We ran PBEsol on L21 Co2MnGa (+1.5% uniaxial strain parallel to [111]) and found that its minimum optical phonon frequency ω_min at the Γ point (imaginary modes negative) is 222.1 1/cm.
When Hf2Zr3NbN6 (P-62m) is calculated with PBEsol, the minimum optical phonon frequency ω_min at the Γ point (imaginary modes negative) is 154.7 1/cm, the phonon-induced electrical resistivity parallel to the basal plane at 300 K is 40.24 μΩ cm, the phonon contribution to the c-axis resistivity at 300 K is 8.501 μΩ cm, the electron-phonon interaction constant lambda is 0.391 and the electron mean free path at 300 K is 7.420 nm.
We ran HISS on Y2Sb (P4/nmm) and found that its minimum optical phonon frequency ω_min at the Γ point (imaginary modes negative) is 82.89 1/cm.
We ran r2SCAN on CsTiO6I (P312) (-1% isotropic strain within the (0001) plane) and found that its minimum optical phonon frequency ω_min at the Γ point (imaginary modes negative) is 55.20 1/cm, its mean electronic dielectric constant ε_∞ is 3.298, its long-wavelength refractive index n_∞ averaged over polarisation directions is 1.816 and its double refraction (n_e − n_o) is -0.326.
When Ca2FeO3 (Immm) is calculated with PBEsol, the minimum optical phonon frequency ω_min at the Γ point (imaginary modes negative) is 175.5 1/cm.
We ran PBEsol on Ti5Te (Cmmm) and found that its minimum optical phonon frequency ω_min at the Γ point (imaginary modes negative) is 127.7 1/cm.
We ran PBEsol on YZnPO (R-3m) (+4.5% shear strain between [1-100] and [11-20]) and found that its minimum optical phonon frequency ω_min at the Γ point (imaginary modes negative) is 83.79 1/cm.
We ran rVV10 on GeTe2 (P21/c) (at 3 GPa) and found that its minimum optical phonon frequency ω_min at the Γ point (imaginary modes negative) is 18.51 1/cm.
We ran SevenNet-0 (machine-learned potential) on Zn2Pb2SeS3 (Pm) and found that its minimum optical phonon frequency ω_min at the Γ point (imaginary modes negative) is 31.18 1/cm.
We ran MACE-MPA-0 (machine-learned potential) on TbRu2B2 (I4/mmm) and found that its minimum optical phonon frequency ω_min at the Γ point (imaginary modes negative) is 77.41 1/cm.
When B19 MoRh is calculated with PET-OMAD-S (machine-learned potential), the minimum optical phonon frequency ω_min at the Γ point (imaginary modes negative) is 86.91 1/cm.
We ran SevenNet-l3i5 (machine-learned potential) on Pd2InAl (P4/mmm) and found that its minimum optical phonon frequency ω_min at the Γ point (imaginary modes negative) is 67.50 1/cm.
We ran r2SCAN on Hf3ZrGe4Sb4 (I4mm) and found that its minimum optical phonon frequency ω_min at the Γ point (imaginary modes negative) is 87.63 1/cm.
When HfFeIrIn (F-43m) is calculated with PET-MAD-S 1.6 (machine-learned potential), the minimum optical phonon frequency ω_min at the Γ point (imaginary modes negative) is 162.2 1/cm.
When Sc3C2 (P-3m1) is calculated with HSE06, the minimum optical phonon frequency ω_min at the Γ point (imaginary modes negative) is 133.4 1/cm.
When MgZr2Au3 (P4/mmm) (at the lattice parameters of MgTi2Au3) is calculated with SevenNet-l3i5 (machine-learned potential) (remark: doubtful: it relaxed to a cell whose proportions differ from the given one's by over 8%), the minimum optical phonon frequency ω_min at the Γ point (imaginary modes negative) is 62.89 1/cm.